Simulation summary

Bi1 Pb1 Pd2 (space group #8) by r²SCAN → magnetic moment per atom 0.00 Bohr magnetons per atom
Al1 F7 K1 La1 (space group #12) by r2SCANh → magnetic moment per atom 0.00 Bohr magnetons per atom
SeS3I (space group P-1) by r2SCAN+rVV10 → magnetic moment per atom 0.00 Bohr magnetons per atom
Cl6 Cr1 Cs1 V1 (space group #156) by r2SCAN+U → magnetic moment per atom 0.00 Bohr magnetons per atom
Fe3 Ni3 Se8 (space group #166) by r²SCAN → magnetic moment per atom 0.02 Bohr magnetons per atom
Y2Mn3Cu (space group R-3m) by r2SCAN+rVV10 → magnetic moment per atom 0.00 Bohr magnetons per atom
PbO (plumbous oxide) (space group #64) by r2SCAN+rVV10 → magnetic moment per atom 0.00 Bohr magnetons per atom
Cs2 I7 Tl3 (space group #123) by r2SCAN+rVV10 → magnetic moment per atom 0.00 Bohr magnetons per atom
Ca1 Eu1 O2 (space group #166) by PBE → magnetic moment per atom 0.00 Bohr magnetons per atom
Be1 Cu1 Si2 Y1 (space group #119) by PBE → magnetic moment per atom 0.00 Bohr magnetons per atom
Na3Co5O8 (space group R-3m) by r2SCAN+U → magnetic moment per atom 0.00 Bohr magnetons per atom
SrP2O6 (space group Pc) by r²SCAN → magnetic moment per atom 0.00 Bohr magnetons per atom
Bi2 Cs2 Pd1 (space group #63) by HSE06 → magnetic moment per atom 0.00 Bohr magnetons per atom
K2 Te2 Zn1 (space group #72) by r²SCAN → magnetic moment per atom 0.00 Bohr magnetons per atom
Na4 S1 Se3 Si1 (space group #4) by PBE → magnetic moment per atom 0.00 Bohr magnetons per atom
Bi2MgFeO6 (space group R3) by r2SCAN+U → magnetic moment per atom 0.00 Bohr magnetons per atom